Simulation summary

Within r²SCAN, an In atom (bonded to 5 O; 3.61 Å from the defect) at an O vacancy holding one H (charge -1; as H on metal; the missing O was bonded to 2 Ga and 2 Zn; nearest metals Zn at 1.3 Å, Zn at 1.6 Å, Ga at 2.3 Å, In at 2.8 Å and Ga at 3.2 Å) in amorphous InGaZnO4 quenched at 3 K/ps (remark: such values missed their lab check, which had only other elements; a learned potential made the glass; it may ionize in a larger cell; metals trap two of the electrons, and in HSE06 such forms are almost never as stable as charge +1) is found to have a quadrupole coupling C_Q of ¹¹⁵In of 217 MHz and a field-gradient asymmetry η of 0.54.